DFT results

formula & symmetry & case & functional & remark & result \\
\hline
wurtzite aluminum nitride & - & substitutional silicon on the aluminum site neighboring a nitrogen self-interstitial (Si_Al–N_i), lowest-energy configuration for each charge state & HSE06 & not checked against measurements & transition level above the valence band top at a hydrostatic volume change of -1.5% (+1/0) 1.720 eV; transition level above the valence band top at a hydrostatic volume change of +1.5% (+1/0) 1.736 eV; transition level above the valence band top at -2% biaxial strain in the (001) plane (+1/0) 1.883 eV; transition level above the valence band top at +2% biaxial strain in the (001) plane (+1/0) 1.583 eV; transition level above the valence band top at -1% strain under uniaxial stress along [100] in the most favourable orientation (+1/0) 1.753 eV; transition level above the valence band top at +1% strain under uniaxial stress along [100] in the most favourable orientation (+1/0) 1.698 eV \\
wurtzite GaN & P63mc & P on N's site next to P on N's site, in its lowest form at each charge & HSE06 & not checked against measurements & transition level above the valence band top at a hydrostatic volume change of -1.5% (+2/0) 0.854 eV; transition level above the valence band top at a hydrostatic volume change of +1.5% (+2/0) 0.820 eV; transition level above the valence band top at -2% biaxial strain in the (001) plane (+2/0) 0.940 eV; transition level above the valence band top at +2% biaxial strain in the (001) plane (+2/0) 0.628 eV; transition level above the valence band top at -1% strain under uniaxial stress along [100] in the most favourable orientation (+2/0) 0.895 eV; transition level above the valence band top at +1% strain under uniaxial stress along [100] in the most favourable orientation (+2/0) 0.823 eV \\
theta-Al2O3 & C2/m & F on O's site next to N on O's site, in its lowest form at each charge & HSE06 & not checked against measurements & transition level above the valence band top at a hydrostatic volume change of -1.5% (0/-2) 6.522 eV; transition level above the valence band top at a hydrostatic volume change of +1.5% (0/-2) 6.422 eV; transition level above the valence band top at -2% biaxial strain in the (001) plane (0/-2) 6.589 eV; transition level above the valence band top at -1% strain under uniaxial stress along [100] (0/-2) 6.493 eV; transition level above the valence band top at +1% strain under uniaxial stress along [100] (0/-2) 6.455 eV \\
monoclinic hafnia & No. 14 & substitutional nitrogen on the oxygen site neighboring substitutional silicon on the hafnium site (N_O–Si_Hf), lowest-energy configuration for each charge state & HSE06 & the supercell may bias an open shell's anisotropy; its two charges lie on unlike sites or axes; a charge isn't stable at this strain; not checked against measurements & transition level above the valence band top at a hydrostatic volume change of -1.5% (+2/-1) 2.189 eV; transition level above the valence band top at +2% biaxial strain in the (001) plane (+2/-1) 2.221 eV; transition level above the valence band top at +1% strain under uniaxial stress along [100] (+2/-1) 2.157 eV \\
carbon & No. 227 & substitutional sulfur (S_C), lowest-energy configuration for each charge state & HSE06 & - & transition level above the valence band top at a hydrostatic volume change of -1.5% (+1/0) 3.740 eV; transition level above the valence band top at a hydrostatic volume change of +1.5% (+1/0) 3.714 eV; transition level above the valence band top at -2% biaxial strain in the (001) plane in the most favourable orientation (+1/0) 3.373 eV; transition level above the valence band top at +2% biaxial strain in the (001) plane in the most favourable orientation (+1/0) 3.080 eV; transition level above the valence band top at -1% strain under uniaxial stress along [110] in the most favourable orientation (+1/0) 3.628 eV; transition level above the valence band top at +1% strain under uniaxial stress along [110] in the most favourable orientation (+1/0) 3.378 eV \\
4H-silicon carbide & - & substitutional arsenic on the silicon site neighboring substitutional oxygen on the carbon site (As_Si–O_C), lowest-energy configuration for each charge state & HSE06 & the pair may not be bound; its two charges lie on unlike sites or axes; not checked against measurements & transition level above the valence band top at a hydrostatic volume change of -1.5% (+3/+2) 0.098 eV; transition level above the valence band top at a hydrostatic volume change of +1.5% (+3/+2) 0.035 eV; transition level above the valence band top at -2% biaxial strain in the (001) plane (+3/+2) 0.227 eV \\
diamond cubic silicon & - & substitutional platinum (Pt_Si), lowest-energy configuration for each charge state & HSE06 & - & transition level above the valence band top at a hydrostatic volume change of -1.5% (+2/+1) 0.053 eV; transition level above the valence band top at a hydrostatic volume change of +1.5% (+2/+1) 0.066 eV \\
ordered Hf0.5Zr0.5O2 & No. 7 & oxygen monovacancy neighboring a zirconium monovacancy (V_O–V_Zr), ordered alloy, ground-state structure in each charge state & HSE06 & the supercell may bias an open shell's anisotropy; not checked against measurements & transition level above the valence band top at a hydrostatic volume change of -1.5% (-3/-4) 5.432 eV; transition level above the valence band top at a hydrostatic volume change of +1.5% (-3/-4) 5.342 eV; transition level above the valence band top at -2% biaxial strain in the (001) plane (-3/-4) 5.477 eV; transition level above the valence band top at +2% biaxial strain in the (001) plane (-3/-4) 5.258 eV; transition level above the valence band top at -1% strain under uniaxial stress along [100] (-3/-4) 5.384 eV; transition level above the valence band top at +1% strain under uniaxial stress along [100] (-3/-4) 5.389 eV \\
hexagonal lanthana & No. 164 & substitutional cobalt on the lanthanum site (Co_La), lowest-energy configuration for each charge state & HSE06 & the supercell may bias an open shell's anisotropy; not checked against measurements & transition level above the valence band top at a hydrostatic volume change of -1.5% (0/-1) 2.133 eV; transition level above the valence band top at a hydrostatic volume change of +1.5% (0/-1) 2.110 eV; transition level above the valence band top at -2% biaxial strain in the (001) plane (0/-1) 2.211 eV; transition level above the valence band top at +2% biaxial strain in the (001) plane (0/-1) 1.945 eV; transition level above the valence band top at -1% strain under uniaxial stress along [100] in the most favourable orientation (0/-1) 2.103 eV; transition level above the valence band top at +1% strain under uniaxial stress along [100] in the most favourable orientation (0/-1) 2.103 eV \\
beta-Si3N4 & P63/m & S on N's site, in its lowest form at each charge & HSE06 & a doubtful state; not checked against measurements & transition level above the valence band top at a hydrostatic volume change of -1.5% (+1/-1) 3.885 eV; transition level above the valence band top at a hydrostatic volume change of +1.5% (+1/-1) 3.927 eV; transition level above the valence band top at -2% biaxial strain in the (001) plane (+1/-1) 3.849 eV; transition level above the valence band top at +2% biaxial strain in the (001) plane (+1/-1) 3.925 eV; transition level above the valence band top at -1% strain under uniaxial stress along [100] in the most favourable orientation (+1/-1) 3.872 eV; transition level above the valence band top at +1% strain under uniaxial stress along [100] in the most favourable orientation (+1/-1) 3.881 eV \\